Calculated properties

1. Zn3Ni8La3 (Immm, orthorhombic): DFT-r2SCAN electrons per atom (filled shells, Zn 3d) 9.9, band centre from the Fermi level (filled shells, Zn 3d) -7.41 eV